Calculated properties

Formula  Space group  Theory  Crystal density [g/cm^3]  Energy above the convex hull of competing phases [meV per atom]  Cohesive energy (E_coh) [eV per atom]  DOS at EF [per eV per atom]
Pd7In5  C2/m  r2SCAN  10.75  32  3.95  0.37